Computed values

r²SCAN+rVV10 run on single Co adatom on Al(111) with both in-plane lattice constants reduced by 3% (remark: the adatom is metastable, as it's lower once it enters or rearranges the surface; functionals disagree on its spin) finished: distance to the nearest Al atom (at its lowest site) = 2.37 Å, height above the clean surface's outermost atom (at its lowest site) = 1.68 Å, Bader charge (at its lowest site) = -1.33 e, magnitude of its Hirshfeld spin moment (at its lowest site) = 1.92 μB
rev-vdW-DF2 run on single Pd atom adsorbed on clean RuAl(110) finished: distance to the nearest Al atom (at the easiest hop's saddle) = 2.33 Å, height above the clean surface's outermost atom (at the easiest hop's saddle) = 1.92 Å, Bader charge (at the easiest hop's saddle) = -0.58 e, magnitude of its Hirshfeld spin moment (at the easiest hop's saddle) = 0.00 μB